α-quartz SiO2 (space group P3221), F on O's site next to Sn on Si's site, charge 0, spin 1/2, about C1 symmetry, nucleus: O with 1 Si at 1.59 Å and 1 Sn at 1.97 Å, 1.97 Å from the atom with the most spin / DD-PBE0 on HSE06 geometries / isotropic part of the ¹⁷O hyperfine tensor: -51.8 MHz / uniaxial hyperfine constant b of the oxygen-17 nucleus (A∥ = a + 2b): -16.5 MHz / quadrupolar coupling constant χ of oxygen-17: -4.96 MHz / N↑ − N↓ in the atom's Voronoi cell: 0.091 electrons